| Compound | Space group | Case | Theory | Remark | True compressive stress at 26% compression [GPa] | True compressive stress at 28% compression [GPa] | True compressive stress at 30% compression [GPa] |
|---|---|---|---|---|---|---|---|
| TiAl | P4/mmm | L10 structure, in compression along [110], other stresses relaxed | r²SCAN | past the first instability in r2SCAN | 114.9 | 138.6 | 170.2 |